Relaxed structures from a DFT study of HI adsorbed on Ru(0001) precovered with 1.9 (EtCp) per nm²

They can include metastable forms and reference structures, such as a clean host or a free molecule. Learned potentials proposed many of the starting structures, and made any amorphous part.

A slab (C21H28IRu100), relaxed in rev-vdW-DF2 with the first 50 atoms held:
150
Lattice="13.5531 0 0 -6.7765 11.7373 0 0 0 25" pbc="T T F"
Ru 0 1.565 6
Ru 2.711 1.565 6
Ru 5.421 1.565 6
Ru 8.132 1.565 6
Ru 10.842 1.565 6
Ru -1.355 3.912 6
Ru 1.355 3.912 6
Ru 4.066 3.912 6
Ru 6.777 3.912 6
Ru 9.487 3.912 6
Ru -2.711 6.26 6
Ru 0 6.26 6
Ru 2.711 6.26 6
Ru 5.421 6.26 6
Ru 8.132 6.26 6
Ru -4.066 8.607 6
Ru -1.355 8.607 6
Ru 1.355 8.607 6
Ru 4.066 8.607 6
Ru 6.776 8.607 6
Ru -5.421 10.955 6
Ru -2.711 10.955 6
Ru 0 10.955 6
Ru 2.711 10.955 6
Ru 5.421 10.955 6
Ru 1.355 0.782 8.138
Ru 4.066 0.782 8.138
Ru 6.777 0.782 8.138
Ru 9.487 0.782 8.138
Ru 12.198 0.782 8.138
Ru 0 3.13 8.138
Ru 2.711 3.13 8.138
Ru 5.421 3.13 8.138
Ru 8.132 3.13 8.138
Ru 10.843 3.13 8.138
Ru -1.355 5.477 8.138
Ru 1.355 5.477 8.138
Ru 4.066 5.477 8.138
Ru 6.777 5.477 8.138
Ru 9.487 5.477 8.138
Ru -2.711 7.825 8.138
Ru 0 7.825 8.138
Ru 2.711 7.825 8.138
Ru 5.421 7.825 8.138
Ru 8.132 7.825 8.138
Ru -4.066 10.172 8.138
Ru -1.355 10.172 8.138
Ru 1.355 10.172 8.138
Ru 4.066 10.172 8.138
Ru 6.777 10.172 8.138
Ru 0.003 1.567 10.265
Ru 2.71 1.575 10.271
Ru 5.419 1.567 10.26
Ru 8.129 1.569 10.264
Ru 10.841 1.57 10.263
Ru -1.358 3.923 10.279
Ru 1.361 3.911 10.263
Ru 4.064 3.909 10.285
Ru 6.785 3.909 10.291
Ru 9.477 3.914 10.275
Ru -2.717 6.259 10.277
Ru -0.004 6.26 10.266
Ru 2.711 6.259 10.268
Ru 5.424 6.272 10.292
Ru 8.128 6.262 10.265
Ru -4.067 8.612 10.278
Ru -1.353 8.616 10.282
Ru 1.36 8.605 10.289
Ru 4.068 8.601 10.28
Ru 6.773 8.604 10.263
Ru -0.003 10.943 10.254
Ru -5.415 10.956 10.284
Ru -2.706 10.953 10.274
Ru 2.702 10.956 10.28
Ru 5.417 10.955 10.271
Ru 1.372 0.781 12.319
Ru 4.064 0.763 12.321
Ru 9.501 0.783 12.343
Ru 12.204 0.787 12.31
Ru 5.406 3.137 12.317
Ru 10.845 3.144 12.324
Ru -1.397 5.453 12.319
Ru 4.096 5.479 12.322
Ru 6.769 5.451 12.324
Ru 9.491 5.477 12.324
Ru 2.708 7.826 12.329
Ru 1.351 10.145 12.325
Ru -4.031 10.207 12.335
Ru -1.383 10.209 12.339
Ru 4.034 10.169 12.327
Ru 6.758 10.2 12.339
Ru 6.762 0.771 12.403
Ru -0.014 3.116 12.376
Ru 8.125 3.13 12.443
Ru 1.383 5.479 12.355
Ru -2.707 7.815 12.354
Ru 0.017 7.846 12.364
Ru 8.13 7.805 12.372
Ru 2.715 3.131 12.459
Ru 5.431 7.822 12.452
C 0.172 4.307 14.428
C 7.957 9.182 14.403
C 7.795 0.339 14.456
C 9.137 0.937 14.464
C 6.814 1.389 14.528
C 0.392 2.881 14.505
H 10.937 3.277 14.539
C 1.461 5.001 14.463
C 7.678 7.766 14.503
C 6.703 9.922 14.469
C 8.951 2.392 14.59
C 1.852 2.673 14.556
C 7.548 2.674 14.59
C 2.507 3.953 14.574
C 6.209 7.627 14.602
C 5.623 8.931 14.611
H 3.769 10.06 14.56
H -0.758 4.79 14.748
H 9.308 5.213 14.712
H 3.102 7.61 14.703
I -1.371 8.214 14.705
H -4.633 9.626 14.689
H 0.831 11.052 14.792
H 4.276 5.128 14.903
H 9.953 0.457 15.013
H 5.824 1.258 14.967
H 2.3 1.768 14.974
H -0.313 2.185 14.963
H 7.113 3.574 15.026
H 1.557 5.939 15.02
H 5.738 6.75 15.049
H 8.36 7.073 14.997
H 6.639 10.893 14.967
H 4.502 3.394 15.137
C 10.037 3.233 15.211
C 4.311 9.339 15.23
C 3.792 4.22 15.317
C 9.641 4.644 15.606
C 3.363 8.211 15.601
H -1.3 6.78 15.782
H 10.489 5.187 16.049
H 2.426 8.605 16.022
H 10.408 2.684 16.1
H 4.548 9.942 16.131
H 8.811 4.644 16.331
H 3.818 7.528 16.335
C 3.561 4.397 16.825
H 2.864 5.224 17.028
H 3.132 3.482 17.262
H 4.507 4.612 17.344

A slab (C21H28IRu100), relaxed in rev-vdW-DF2 with the first 50 atoms held:
150
Lattice="13.5531 0 0 -6.7765 11.7373 0 0 0 25" pbc="T T F"
Ru 0 1.565 6
Ru 2.711 1.565 6
Ru 5.421 1.565 6
Ru 8.132 1.565 6
Ru 10.842 1.565 6
Ru -1.355 3.912 6
Ru 1.355 3.912 6
Ru 4.066 3.912 6
Ru 6.777 3.912 6
Ru 9.487 3.912 6
Ru -2.711 6.26 6
Ru 0 6.26 6
Ru 2.711 6.26 6
Ru 5.421 6.26 6
Ru 8.132 6.26 6
Ru -4.066 8.607 6
Ru -1.355 8.607 6
Ru 1.355 8.607 6
Ru 4.066 8.607 6
Ru 6.776 8.607 6
Ru -5.421 10.955 6
Ru -2.711 10.955 6
Ru 0 10.955 6
Ru 2.711 10.955 6
Ru 5.421 10.955 6
Ru 1.355 0.782 8.138
Ru 4.066 0.782 8.138
Ru 6.777 0.782 8.138
Ru 9.487 0.782 8.138
Ru 12.198 0.782 8.138
Ru 0 3.13 8.138
Ru 2.711 3.13 8.138
Ru 5.421 3.13 8.138
Ru 8.132 3.13 8.138
Ru 10.843 3.13 8.138
Ru -1.355 5.477 8.138
Ru 1.355 5.477 8.138
Ru 4.066 5.477 8.138
Ru 6.777 5.477 8.138
Ru 9.487 5.477 8.138
Ru -2.711 7.825 8.138
Ru 0 7.825 8.138
Ru 2.711 7.825 8.138
Ru 5.421 7.825 8.138
Ru 8.132 7.825 8.138
Ru -4.066 10.172 8.138
Ru -1.355 10.172 8.138
Ru 1.355 10.172 8.138
Ru 4.066 10.172 8.138
Ru 6.777 10.172 8.138
Ru 8.13 6.264 10.24
Ru 0 1.56 10.257
Ru 2.706 1.562 10.252
Ru 5.423 1.567 10.271
Ru 8.136 1.571 10.278
Ru 10.84 1.565 10.272
Ru -1.357 3.916 10.281
Ru 1.357 3.908 10.279
Ru 4.069 3.909 10.294
Ru 6.785 3.906 10.264
Ru 9.481 3.915 10.268
Ru -2.711 6.264 10.28
Ru 0.008 6.253 10.273
Ru 2.709 6.252 10.273
Ru 5.419 6.257 10.268
Ru -4.064 8.605 10.289
Ru -1.357 8.62 10.274
Ru 1.367 8.615 10.281
Ru 4.065 8.617 10.262
Ru 6.773 8.606 10.281
Ru -5.421 10.957 10.28
Ru -2.705 10.955 10.268
Ru -0.002 10.951 10.279
Ru 2.714 10.96 10.274
Ru 5.415 10.956 10.275
Ru 4.102 0.771 12.323
Ru 6.774 0.762 12.326
Ru 9.509 0.781 12.327
Ru 12.165 0.79 12.327
Ru 5.421 3.123 12.322
Ru 10.84 3.117 12.317
Ru -1.339 5.461 12.301
Ru 1.349 5.476 12.327
Ru 4.081 5.462 12.321
Ru 6.795 5.466 12.345
Ru 0.012 7.831 12.349
Ru 2.704 7.828 12.342
Ru 8.137 7.851 12.322
Ru -4.072 10.166 12.33
Ru -1.356 10.232 12.347
Ru 1.336 10.216 12.32
Ru 6.798 10.175 12.315
Ru 1.36 0.773 12.367
Ru -0.014 3.142 12.418
Ru 2.73 3.146 12.421
Ru 8.146 3.109 12.443
Ru 9.515 5.484 12.397
Ru 5.43 7.833 12.368
Ru -2.707 7.857 12.359
Ru 4.075 10.178 12.459
C 0.197 2.103 14.447
C 4.226 7.336 14.416
C 1.374 1.201 14.494
C 2.541 2.11 14.476
C 0.623 3.481 14.507
C 2.105 3.484 14.515
C 8.872 3.515 14.545
C 7.457 3.758 14.543
C 9.575 4.818 14.503
C 7.234 5.219 14.45
C 8.565 5.846 14.453
C 2.957 8.055 14.468
C 5.319 8.281 14.501
C 3.28 9.491 14.581
C 4.708 9.626 14.577
H -4.121 10.307 14.643
H 5.457 2.955 14.652
H 4.316 6.28 14.7
I -1.324 8.157 14.688
H -0.772 1.768 14.83
H 8.734 6.868 14.807
H 1.346 10.454 14.752
H 3.515 1.787 14.853
H 9.32 2.621 14.985
H 0.037 4.269 14.985
H 2.684 4.28 14.988
H 10.559 4.964 14.951
H 6.423 5.675 15.028
H 2.084 7.628 14.969
H 6.275 8.052 14.976
H 5.215 10.478 15.032
H 6.736 1.802 15.067
H 2.727 11.486 15.135
C 6.434 2.857 15.187
C 2.341 10.459 15.254
H -6.358 11.193 15.289
C 1.315 0.063 15.504
C -4.247 10.888 15.583
H -1.28 6.654 15.651
H -3.309 11.439 15.748
H -4.362 10.154 16.397
H 1.149 0.517 16.503
C 6.206 3.184 16.67
C 2.142 10.131 16.742
H 5.834 4.211 16.804
H 1.705 9.131 16.877
H 5.468 2.495 17.108
H 7.145 3.088 17.236
H 1.467 10.863 17.211
H 3.103 10.156 17.278

A slab (C21H28IRu100), relaxed in rev-vdW-DF2 with the first 50 atoms held:
150
Lattice="13.5531 0 0 -6.7765 11.7373 0 0 0 25" pbc="T T F"
Ru 0 1.565 6
Ru 2.711 1.565 6
Ru 5.421 1.565 6
Ru 8.132 1.565 6
Ru 10.842 1.565 6
Ru -1.355 3.912 6
Ru 1.355 3.912 6
Ru 4.066 3.912 6
Ru 6.777 3.912 6
Ru 9.487 3.912 6
Ru -2.711 6.26 6
Ru 0 6.26 6
Ru 2.711 6.26 6
Ru 5.421 6.26 6
Ru 8.132 6.26 6
Ru -4.066 8.607 6
Ru -1.355 8.607 6
Ru 1.355 8.607 6
Ru 4.066 8.607 6
Ru 6.776 8.607 6
Ru -5.421 10.955 6
Ru -2.711 10.955 6
Ru 0 10.955 6
Ru 2.711 10.955 6
Ru 5.421 10.955 6
Ru 1.355 0.782 8.138
Ru 4.066 0.782 8.138
Ru 6.777 0.782 8.138
Ru 9.487 0.782 8.138
Ru 12.198 0.782 8.138
Ru 0 3.13 8.138
Ru 2.711 3.13 8.138
Ru 5.421 3.13 8.138
Ru 8.132 3.13 8.138
Ru 10.843 3.13 8.138
Ru -1.355 5.477 8.138
Ru 1.355 5.477 8.138
Ru 4.066 5.477 8.138
Ru 6.777 5.477 8.138
Ru 9.487 5.477 8.138
Ru -2.711 7.825 8.138
Ru 0 7.825 8.138
Ru 2.711 7.825 8.138
Ru 5.421 7.825 8.138
Ru 8.132 7.825 8.138
Ru -4.066 10.172 8.138
Ru -1.355 10.172 8.138
Ru 1.355 10.172 8.138
Ru 4.066 10.172 8.138
Ru 6.777 10.172 8.138
Ru -0.005 1.565 10.25
Ru 2.708 1.561 10.249
Ru 5.423 1.574 10.268
Ru 8.135 1.58 10.274
Ru 10.843 1.567 10.259
Ru -1.352 3.916 10.281
Ru 1.359 3.911 10.278
Ru 4.069 3.911 10.288
Ru 6.778 3.906 10.271
Ru 9.483 3.913 10.264
Ru -2.713 6.264 10.273
Ru 0.007 6.258 10.28
Ru 2.711 6.256 10.268
Ru 5.417 6.261 10.28
Ru 8.129 6.268 10.258
Ru -4.07 8.604 10.289
Ru -1.36 8.621 10.276
Ru 1.365 8.617 10.285
Ru 4.069 8.615 10.265
Ru 6.77 8.607 10.282
Ru -5.42 10.957 10.278
Ru -2.706 10.954 10.271
Ru -0.004 10.955 10.28
Ru 2.71 10.962 10.281
Ru 5.413 10.956 10.275
Ru 4.106 0.778 12.326
Ru 6.759 0.779 12.33
Ru 9.506 0.78 12.313
Ru 12.18 0.781 12.316
Ru 5.428 3.122 12.326
Ru -1.331 5.466 12.303
Ru 1.343 5.478 12.325
Ru 4.089 5.457 12.322
Ru 6.76 5.481 12.326
Ru 9.474 5.496 12.342
Ru 2.703 7.829 12.343
Ru 8.132 7.852 12.324
Ru -4.076 10.166 12.333
Ru -1.359 10.229 12.345
Ru 1.332 10.222 12.323
Ru 6.798 10.18 12.314
Ru 1.358 0.776 12.363
Ru 0.012 3.137 12.412
Ru 2.742 3.147 12.407
Ru 8.123 3.12 12.419
Ru 10.825 3.142 12.409
Ru 0.006 7.832 12.351
Ru 5.433 7.836 12.39
Ru -2.726 7.852 12.366
Ru 4.074 10.184 12.455
C 0.246 2.134 14.436
H 6.544 5.545 14.413
C 4.256 7.365 14.445
C 1.411 1.215 14.486
C 2.591 2.107 14.465
C 10.161 2.794 14.523
C 0.695 3.508 14.492
C 2.175 3.487 14.503
C 10.667 4.142 14.457
C 9.525 5.075 14.461
C 2.968 8.056 14.468
C 5.324 8.334 14.526
C 8.686 2.873 14.577
C 8.313 4.256 14.577
C 3.262 9.499 14.575
C 4.685 9.666 14.583
H -4.15 10.287 14.646
H 4.364 6.318 14.747
I -1.316 8.164 14.694
H 1.31 10.441 14.709
H -0.716 1.812 14.846
H 3.567 1.776 14.831
H 5.699 3.154 14.807
H -1.91 4.438 14.847
H 10.703 1.961 14.973
H 8.072 2.082 15.007
H 0.135 4.306 14.984
H 2.765 4.278 14.969
H 9.588 6.026 15
H 2.103 7.617 14.973
H 6.291 8.13 14.989
H 5.171 10.531 15.037
C 7.044 4.836 15.141
H 2.674 11.485 15.121
C 2.297 10.453 15.229
H -6.355 11.236 15.302
C 1.335 0.086 15.505
C 6.016 3.828 15.63
C -4.249 10.882 15.58
H -1.235 6.693 15.708
H -3.296 11.414 15.727
H 5.118 4.334 16.014
H 7.332 5.518 15.965
H 6.427 3.2 16.435
H -4.371 10.16 16.402
H 1.188 0.551 16.502
C 2.069 10.123 16.712
H 1.634 9.121 16.837
H 1.38 10.85 17.168
H 3.02 10.152 17.267

A slab (C21H28IRu100), relaxed in rev-vdW-DF2 with the first 50 atoms held:
150
Lattice="13.5531 0 0 -6.7765 11.7373 0 0 0 25" pbc="T T F"
Ru 0 1.565 6
Ru 2.711 1.565 6
Ru 5.421 1.565 6
Ru 8.132 1.565 6
Ru 10.842 1.565 6
Ru -1.355 3.912 6
Ru 1.355 3.912 6
Ru 4.066 3.912 6
Ru 6.777 3.912 6
Ru 9.487 3.912 6
Ru -2.711 6.26 6
Ru 0 6.26 6
Ru 2.711 6.26 6
Ru 5.421 6.26 6
Ru 8.132 6.26 6
Ru -4.066 8.607 6
Ru -1.355 8.607 6
Ru 1.355 8.607 6
Ru 4.066 8.607 6
Ru 6.776 8.607 6
Ru -5.421 10.955 6
Ru -2.711 10.955 6
Ru 0 10.955 6
Ru 2.711 10.955 6
Ru 5.421 10.955 6
Ru 1.355 0.782 8.138
Ru 4.066 0.782 8.138
Ru 6.777 0.782 8.138
Ru 9.487 0.782 8.138
Ru 12.198 0.782 8.138
Ru 0 3.13 8.138
Ru 2.711 3.13 8.138
Ru 5.421 3.13 8.138
Ru 8.132 3.13 8.138
Ru 10.843 3.13 8.138
Ru -1.355 5.477 8.138
Ru 1.355 5.477 8.138
Ru 4.066 5.477 8.138
Ru 6.777 5.477 8.138
Ru 9.487 5.477 8.138
Ru -2.711 7.825 8.138
Ru 0 7.825 8.138
Ru 2.711 7.825 8.138
Ru 5.421 7.825 8.138
Ru 8.132 7.825 8.138
Ru -4.066 10.172 8.138
Ru -1.355 10.172 8.138
Ru 1.355 10.172 8.138
Ru 4.066 10.172 8.138
Ru 6.777 10.172 8.138
Ru 0 1.57 10.271
Ru 2.711 1.567 10.263
Ru 5.417 1.568 10.261
Ru 8.138 1.577 10.282
Ru 10.845 1.571 10.265
Ru -1.36 3.915 10.278
Ru 1.361 3.916 10.276
Ru 4.06 3.909 10.285
Ru 6.77 3.918 10.283
Ru 9.489 3.908 10.258
Ru -2.713 6.257 10.269
Ru 0.003 6.255 10.275
Ru 2.713 6.261 10.262
Ru 5.42 6.269 10.285
Ru 8.122 6.264 10.258
Ru -4.069 8.607 10.292
Ru -1.359 8.614 10.282
Ru 1.361 8.613 10.276
Ru 4.071 8.606 10.268
Ru 6.773 8.604 10.28
Ru -2.706 10.946 10.255
Ru -5.413 10.955 10.278
Ru -0.005 10.952 10.274
Ru 2.709 10.955 10.278
Ru 5.421 10.954 10.27
Ru 6.784 0.762 12.319
Ru 9.492 0.767 12.317
Ru 12.195 0.791 12.317
Ru -0.014 3.143 12.319
Ru 5.428 3.14 12.321
Ru -1.314 5.444 12.313
Ru 1.356 5.473 12.323
Ru 4.079 5.455 12.322
Ru 6.743 5.479 12.334
Ru 9.488 5.497 12.34
Ru 0.005 7.814 12.348
Ru 8.134 7.843 12.33
Ru -4.06 10.146 12.328
Ru -1.328 10.204 12.34
Ru 1.322 10.209 12.328
Ru 6.806 10.174 12.323
Ru 1.341 0.792 12.354
Ru 4.087 0.769 12.395
Ru 2.707 3.132 12.449
Ru 8.131 3.112 12.382
Ru 2.714 7.809 12.378
Ru -2.72 7.853 12.36
Ru 4.093 10.189 12.358
Ru 10.841 3.125 12.458
Ru 5.427 7.823 12.461
C 8.369 4.486 14.438
C 2.901 9.028 14.433
C 3.009 0.359 14.461
C 1.713 1.044 14.471
C 4.065 1.337 14.523
C 8.616 3.064 14.511
C 10.692 4.176 14.517
C 9.636 5.201 14.46
C 3.163 7.611 14.511
C 4.17 9.754 14.467
C 2 2.492 14.574
C 3.422 2.667 14.572
C 10.088 2.868 14.577
C 4.631 7.448 14.585
H 7.87 7.579 14.621
C 5.244 8.744 14.598
H 0.035 3.357 14.743
H 7.418 4.946 14.729
I -1.264 8.159 14.711
H 1.952 9.484 14.736
H 7.014 9.964 14.757
H -3.648 11.056 14.78
H -1.874 4.398 14.932
H 0.866 0.612 15.014
H 5.043 1.138 14.962
H 7.928 2.374 15.005
H 3.918 3.542 14.998
H 9.744 6.166 14.959
H 5.093 6.552 15.003
H 2.472 6.899 14.965
H 4.256 10.694 15.018
H 10.11 0.791 15.065
H 11.711 1.543 15.085
H 1.357 4.473 15.101
C 1.028 3.429 15.243
C 6.514 9.137 15.316
C 10.654 1.708 15.361
C 7.521 8.03 15.577
H -1.195 6.69 15.721
H 8.408 8.418 16.1
H 7.088 7.218 16.181
H 6.21 9.59 16.282
C 0.854 3.122 16.738
C 10.526 1.918 16.877
H 0.454 2.109 16.895
H 9.475 2.062 17.169
H 11.089 2.808 17.197
H 0.159 3.838 17.202
H 1.819 3.19 17.262
H 10.916 1.049 17.429
